Simulation summary

## alpha-Al2O3 (R-3c), Y on Al's site next to Zn on Al's site, charge +1, spin 1, about C1 symmetry, nucleus: O with 3 Al at 1.89 to 2.11 Å, with the most spin
r2SCAN on HSE06 geometries results
remark: in a test radical the isotropic part was over 25% off the all-electron value
¹⁷O A$_{iso}$: -41.3 MHz
anisotropic ¹⁷O hyperfine coupling constant b (A∥ = a + 2b): -49.6 MHz